Calculated properties

We ran HSE06 with r2SCAN's spin-orbit shift on SnS2 on WSeS and found that its calculated E_g(WSeS) is 1.90 eV and its calculated E_g(SnS2) is 2.46 eV.